{"formula": "Ni2SeS3", "sg": "P-3m1", "case": "sheet, 2 layers", "xc": "HISS", "calculated band gap [eV]": 0.00}
{"formula": "Sc8Te", "sg": "P-62m", "xc": "r2SCAN+SOC", "density of states within about 0.4 eV of the Fermi level [states/eV per atom]": 1.036}
{"formula": "MgPdGa", "sg": "Pnma", "case": "(010) surface, 4.2 Å film", "xc": "GAM", "remark": "doubtful", "density of states within about 0.2 eV of the Fermi level [states/eV per atom]": 0.408}
{"formula": "BaCaGa2Si2", "sg": "P63/mmc", "case": "neutral gallium vacancy (VGa), 36-atom cell", "xc": "r2SCAN+SOC", "density of states within about 0.4 eV of the Fermi level [states/eV per atom]": 0.356}
{"formula": "Mg4Rh7As6", "sg": "Im-3m", "case": "Cu substituting for Mg, 1 in 8", "xc": "AM05", "density of states within about 0.4 eV of the Fermi level [states/eV per atom]": 0.354}
{"formula": "AsBa3La3P2Se3", "sg": "Cm", "xc": "r2SCAN meta-GGA", "transverse speed of sound in a polycrystal [km/s]": 2.484, "elastic Debye temperature [K]": 257.3}
{"formula": "Ca2PtAu", "sg": "Amm2", "case": "Zr substituting for Ca (next to 4 Au and 3 Pt), 1 in 12", "xc": "r2SCAN meta-GGA", "lattice constant a [Å]": 4.516, "lattice constant b [Å]": 3.915, "lattice constant c [Å]": 10.66, "mean distance from the doped site to its 7 nearest neighbours [Å]": 2.864, "change in volume per atom [%]": -1.427}
{"formula": "CrHO2", "sg": "Pc", "case": "manganese substitutional on chromium (MnCr), 1 in 12", "xc": "r2SCAN meta-GGA", "net spin moment of the cell [μB]": 1, "largest spin moment on one atom [μB]": 3.421}
{"formula": "B2GeMn5", "sg": "I4/mcm", "xc": "GGA-PBEsol", "volume [Å³/atom]": 9.9}
{"formula": "H4CoO2Br2", "sg": "C2/m", "case": "neutral Kr interstitial, 27-atom cell", "xc": "HSE06 hybrid DFT", "calculated gap between filled and empty levels [eV]": 3.631, "net spin moment of the cell [μB]": 9, "largest spin moment on one atom [μB]": 2.622}
{"formula": "BiCu6SbTe8", "sg": "Amm2", "xc": "GGA-PBEsol", "density of states within about 0.4 eV of the Fermi level [states/eV per atom]": 0.465, "energy of mixing from Cu3BiTe4 and Cu3SbTe4 in the I-42m structure [meV/atom]": 0.663}
{"formula": "beryllium hydride(110) surface", "sg": "I-42d", "case": "11.1 Å film", "xc": "mTASK", "calculated band gap [eV]": 8.14}